Q: What does r2SCAN meta-GGA give for Cl substitution for Co at the Σ11 (113)[1-10] symmetric tilt GB in fluorite CoSi2 (substituting on the most open Co site, one solute atom per 0.94 nm²) (remark: not checked against measurements; the solute relaxes over 1 Å off that site)?
A: The segregation energy from a substitutional site in bulk CoSi2 (negative if bound) is -0.84 eV.